Simulation summary

Compound; System; Functional; Shortest C-W distance from the solute [Å]; Bader charge on the C solute atom [e]; Voronoi volume of the C solute [Å3]
C solute at the Σ13 (510)/[001] symmetrical tilt grain boundary of bcc W; most stable site, one solute atom per 0.77 nm²; r2SCAN meta-GGA; 2.26; -1.58; 11.0